Simulation summary

With DFT (r2SCAN), we obtain for a Zn atom (bonded to 4 O; 3.42 Å from the defect) at an O vacancy (charge 0; the missing O was bonded to 2 In and 1 Ga; nearest metals In at 1.7 Å, Ga at 1.7 Å, In at 1.8 Å, Zn at 3.4 Å and In at 3.8 Å) in reduced-density amorphous InGaZnO$_{4}$ (ρ = 4.75 g cm⁻³) (remark: not checked against measurements; a learned potential made the glass; with the core hole its sign may differ) an initial-state contribution to the Zn 1s binding energy shift from the average over Zn atoms in the defect-free film of -0.14 eV and a Zn 1s binding energy shift in the initial-state approximation, relative to the same atom without the defect of 0.02 eV.

With DFT (r2SCAN), we obtain for a Zn atom (bonded to 4 O; 3.35 Å from the defect) at an O vacancy holding one H (charge +1; as H on metal; the missing O was bonded to 3 Ga; nearest metals Ga at 1.7 Å, Ga at 1.9 Å, Ga at 2.0 Å, Zn at 3.5 Å and Zn at 3.5 Å) in a-InGaZnO (In:Ga:Zn = 1:3:2) (remark: not checked against measurements; a learned potential made the glass; without the cell's charged background, about 0.2 eV higher per unit of positive charge; with the core hole its sign may differ) an initial-state contribution to the Zn 1s binding energy shift from the average over Zn atoms in the defect-free film of -0.13 eV and a Zn 1s binding energy shift in the initial-state approximation, relative to the same atom without the defect of 0.11 eV.

With DFT (r2SCAN), we obtain for a Zn atom (bonded to 3 O and 1 H; to 4 O without the defect; 1.68 Å from the defect) at an O vacancy holding one H (charge +1; as H on metal; the missing O was bonded to 4 Zn; nearest metals Zn at 1.7 Å, Zn at 2.1 Å, Zn at 2.8 Å, Zn at 3.2 Å and Zn at 3.6 Å) in amorphous Ga-Zn oxide (Ga:Zn = 1:5) (remark: not checked against measurements; a learned potential made the glass; includes a lasting rearrangement of the glass; without the cell's charged background, about 0.2 eV higher per unit of positive charge; with the core hole its sign may differ) an initial-state contribution to the Zn 1s binding energy shift from the average over Zn atoms in the defect-free film of 0.61 eV and a Zn 1s binding energy shift in the initial-state approximation, relative to the same atom without the defect of 0.56 eV.

With DFT (r2SCAN), we obtain for a Zn atom (bonded to 4 O; 3.43 Å from the defect) at an O vacancy holding one H (charge -1; as H on metal; the missing O was bonded to 1 In, 1 Ga and 1 Zn; nearest metals Ga at 1.6 Å, In at 2.2 Å, Zn at 2.9 Å, In at 3.3 Å and In at 3.5 Å) in a-InGaZnO (In:Ga:Zn = 5:1:6) (remark: not checked against measurements; a learned potential made the glass; it may ionize in a larger cell; metals trap two of the electrons, and in HSE06 such forms are almost never as stable as charge +1; without the cell's charged background, about 0.2 eV higher per unit of positive charge; with the core hole its sign may differ) an initial-state contribution to the Zn 1s binding energy shift from the average over Zn atoms in the defect-free film of -0.15 eV and a Zn 1s binding energy shift in the initial-state approximation, relative to the same atom without the defect of -0.04 eV.

Calculations on a Zn atom (neighbours O at 1.83, 1.84 and 2.00 Å; nearest metal Zn at 2.94 Å; 2.37 Å from the defect) at an O vacancy (charge +2; the missing O was bonded to 4 Zn; nearest metals Zn at 2.4 Å, Zn at 2.5 Å, Zn at 2.6 Å, Zn at 2.6 Å and Zn at 3.3 Å) in amorphous oxide of In and Zn in the atomic ratio 1:3 with DFT (r2SCAN) (remark: not checked against measurements; a learned potential made the glass; includes a lasting rearrangement of the glass; without the cell's charged background, about 0.2 eV higher per unit of positive charge; with the core hole its sign may differ) yield an initial-state contribution to the Zn 1s binding energy shift from the average over Zn atoms in the defect-free film of 0.74 eV and a Zn 1s binding energy shift in the initial-state approximation, relative to the same atom without the defect of 0.86 eV.

Calculations on a Zn atom (with a share of the trapped electrons; neighbours O at 1.92, 2.01 and 2.09 Å; nearest metal In at 2.65 Å; 4.87 Å from the defect) at interstitial H (charge -1; as a hydroxyl; nearest metals In at 2.6 Å, In at 2.8 Å, Zn at 2.8 Å, In at 2.9 Å and Zn at 3.0 Å) in a-InGaZnO (In:Ga:Zn = 4:2:3) with DFT (r2SCAN) (remark: not checked against measurements; a learned potential made the glass; it may ionize in a larger cell; metals trap two of the electrons, and in HSE06 such forms are almost never as stable as charge +1; without the cell's charged background, about 0.2 eV higher per unit of positive charge; with the core hole its sign may differ) yield an initial-state contribution to the Zn 1s binding energy shift from the average over Zn atoms in the defect-free film of 0.54 eV and a Zn 1s binding energy shift in the initial-state approximation, relative to the same atom without the defect of 0.25 eV.

With DFT (r2SCAN), we obtain for a Zn atom (bonded to 4 O; to 3 O without the defect; 3.50 Å from the defect) at an O vacancy (charge +2; the missing O was bonded to 2 Ga and 1 Zn; nearest metals Ga at 1.9 Å, Ga at 2.0 Å, Zn at 2.2 Å, Zn at 3.1 Å and Ga at 3.2 Å) in amorphous oxide of Ga and Zn in the atomic ratio 1:1 (remark: not checked against measurements; a learned potential made the glass; without the cell's charged background, about 0.2 eV higher per unit of positive charge; with the core hole its sign may differ) an initial-state contribution to the Zn 1s binding energy shift from the average over Zn atoms in the defect-free film of 0.83 eV and a Zn 1s binding energy shift in the initial-state approximation, relative to the same atom without the defect of 0.13 eV.

Calculations on a Zn atom (neighbours O at 1.91, 2.01 and 2.05 Å; H at 1.67 Å; nearest metal Zn at 2.66 Å; 1.67 Å from the defect) at an O vacancy holding one H (charge -1; as H on metal; the missing O was bonded to 2 In and 2 Zn; nearest metals In at 1.3 Å, In at 1.7 Å, In at 2.8 Å, Zn at 3.8 Å and Ga at 3.8 Å) in a-InGaZnO (In:Ga:Zn = 3:1:2) with DFT (r2SCAN) (remark: not checked against measurements; a learned potential made the glass; metals trap two of the electrons, and in HSE06 such forms are almost never as stable as charge +1; without the cell's charged background, about 0.2 eV higher per unit of positive charge; with the core hole its sign may differ) yield an initial-state contribution to the Zn 1s binding energy shift from the average over Zn atoms in the defect-free film of 0.54 eV and a Zn 1s binding energy shift in the initial-state approximation, relative to the same atom without the defect of 0.42 eV.

With DFT (r2SCAN), we obtain for a Zn atom (bonded to 3 O; to 4 O without the defect; 3.50 Å from the defect) at interstitial H (charge -1; as H on metal; nearest metals In at 1.8 Å, In at 2.0 Å, Ga at 3.2 Å, In at 3.3 Å and Zn at 3.5 Å) in a-InGaZnO (In:Ga:Zn = 10:1:1) (remark: not checked against measurements; a learned potential made the glass; usually not the lowest form at this charge; without the cell's charged background, about 0.2 eV higher per unit of positive charge; with the core hole its sign may differ) an initial-state contribution to the Zn 1s binding energy shift from the average over Zn atoms in the defect-free film of 0.32 eV and a Zn 1s binding energy shift in the initial-state approximation, relative to the same atom without the defect of 0.07 eV.

With DFT (r2SCAN), we obtain for a Zn atom (neighbours O at 1.96, 2.00 and 2.12 Å; H at 1.57 Å; nearest metal Zn at 2.73 Å; 1.57 Å from the defect) at an O vacancy holding two H (charge 0; as two H on metals; the missing O was bonded to 1 Ga and 3 Zn; nearest metals Zn at 2.0 Å, Zn at 2.1 Å, Ga at 2.6 Å, Zn at 2.8 Å and Zn at 3.3 Å) in a-InGaZnO (In:Ga:Zn = 1:3:6) (remark: not checked against measurements; a learned potential made the glass; with the core hole its sign may differ) an initial-state contribution to the Zn 1s binding energy shift from the average over Zn atoms in the defect-free film of 1.14 eV and a Zn 1s binding energy shift in the initial-state approximation, relative to the same atom without the defect of 0.75 eV.

With DFT (r2SCAN), we obtain for a Zn atom (bonded to 4 O; 3.43 Å from the defect) at an O vacancy holding one H (charge -1; as H on metal; the missing O was bonded to 3 In and 1 Zn; nearest metals Zn at 1.8 Å, In at 2.2 Å, In at 2.7 Å, In at 2.8 Å and In at 3.4 Å) in a-InGaZnO (In:Ga:Zn = 2:1:1) (remark: not checked against measurements; a learned potential made the glass; it may ionize in a larger cell; metals trap two of the electrons, and in HSE06 such forms are almost never as stable as charge +1; without the cell's charged background, about 0.2 eV higher per unit of positive charge; with the core hole its sign may differ) an initial-state contribution to the Zn 1s binding energy shift from the average over Zn atoms in the defect-free film of -0.19 eV and a Zn 1s binding energy shift in the initial-state approximation, relative to the same atom without the defect of 0.22 eV.

Calculations on a Zn atom (bonded to 4 O; 2.64 Å from the defect) at interstitial H (charge -1; as H on metal; nearest metals Zn at 1.6 Å, In at 2.1 Å, Zn at 2.6 Å, Zn at 3.2 Å and Zn at 3.2 Å) in amorphous oxide of In and Zn in the atomic ratio 1:5 with DFT (r2SCAN) (remark: not checked against measurements; a learned potential made the glass; usually not the lowest form at this charge; without the cell's charged background, about 0.2 eV higher per unit of positive charge; with the core hole its sign may differ) yield an initial-state contribution to the Zn 1s binding energy shift from the average over Zn atoms in the defect-free film of 0.03 eV and a Zn 1s binding energy shift in the initial-state approximation, relative to the same atom without the defect of -0.12 eV.

Calculations on a Zn atom (neighbours O at 1.86, 1.94, 1.98 and 2.23 Å; nearest metal Zn at 2.79 Å; 2.59 Å from the defect) at interstitial H (charge +1; as a hydroxyl; nearest metals Zn at 2.4 Å, Zn at 2.6 Å, Zn at 2.6 Å, In at 2.7 Å and Zn at 2.8 Å) in amorphous oxide of In and Zn in the atomic ratio 1:2 with DFT (r2SCAN) (remark: not checked against measurements; a learned potential made the glass; without the cell's charged background, about 0.2 eV higher per unit of positive charge; with the core hole its sign may differ) yield an initial-state contribution to the Zn 1s binding energy shift from the average over Zn atoms in the defect-free film of 0.61 eV and a Zn 1s binding energy shift in the initial-state approximation, relative to the same atom without the defect of 0.72 eV.

With DFT (r2SCAN), we obtain for a Zn atom (bonded to 4 O; 3.91 Å from the defect) at an O vacancy holding one H (charge -1; as H on metal; the missing O was bonded to 4 Zn; nearest metals Zn at 1.1 Å, Zn at 1.6 Å, Zn at 2.2 Å, Zn at 3.2 Å and Zn at 3.3 Å) in a-InGaZnO (In:Ga:Zn = 1:1:4) (remark: not checked against measurements; a learned potential made the glass; metals trap two of the electrons, and in HSE06 such forms are almost never as stable as charge +1; includes a lasting rearrangement of the glass; without the cell's charged background, about 0.2 eV higher per unit of positive charge; with the core hole its sign may differ) an initial-state contribution to the Zn 1s binding energy shift from the average over Zn atoms in the defect-free film of -0.21 eV and a Zn 1s binding energy shift in the initial-state approximation, relative to the same atom without the defect of -0.17 eV.

With DFT (r2SCAN), we obtain for a Zn atom (bonded to 4 O and 1 H; to 5 O without the defect; 2.11 Å from the defect) at an O vacancy holding two H (charge +2; as one H on metal and a hydroxyl; the missing O was bonded to 2 Ga and 2 Zn; nearest metals Ga at 1.8 Å, Zn at 2.2 Å, Ga at 2.3 Å, Zn at 2.5 Å and Ga at 3.2 Å) in amorphous Ga-Zn oxide (Ga:Zn = 5:1) (remark: not checked against measurements; a learned potential made the glass; without the cell's charged background, about 0.2 eV higher per unit of positive charge; with the core hole its sign may differ) an initial-state contribution to the Zn 1s binding energy shift from the average over Zn atoms in the defect-free film of -0.17 eV and a Zn 1s binding energy shift in the initial-state approximation, relative to the same atom without the defect of -0.12 eV.

With DFT (r2SCAN), we obtain for a Zn atom (bonded to 4 O; 2.81 Å from the defect) at interstitial H (charge -1; as a hydroxyl; nearest metals Zn at 2.7 Å, In at 2.7 Å, In at 2.8 Å, Zn at 2.8 Å and In at 3.0 Å) in amorphous oxide of In and Zn in the atomic ratio 1:1 (remark: not checked against measurements; a learned potential made the glass; it may ionize in a larger cell; metals trap two of the electrons, and in HSE06 such forms are almost never as stable as charge +1; includes a lasting rearrangement of the glass; without the cell's charged background, about 0.2 eV higher per unit of positive charge; with the core hole its sign may differ) an initial-state contribution to the Zn 1s binding energy shift from the average over Zn atoms in the defect-free film of 0.15 eV and a Zn 1s binding energy shift in the initial-state approximation, relative to the same atom without the defect of 0.03 eV.